{"compound": "CoPd7", "space_group": "I4/mmm", "system": "(114) surface, ending in CoPd7 over CoPd7", "method": "r²SCAN", "E_vac − E_F [eV]": 5.06}
{"compound": "Mn₂NdSi₂ (001) surface", "space_group": "I4/mmm, #139", "system": "Si-terminated, with 2 Mn beneath", "method": "r²SCAN", "E_vac − E_F [eV]": 4.96}